DFT results

We ran PBEsol on Nb-site Ta (Ta_Nb) (next to 2 Hf, 10 Nb and 2 Ti) in orthorhombic ordered Hf0.5Ti0.5Nb3 (Cmmm) (on 1 of 24 sublattice sites) and found that its substitutional energy is 0.0 eV.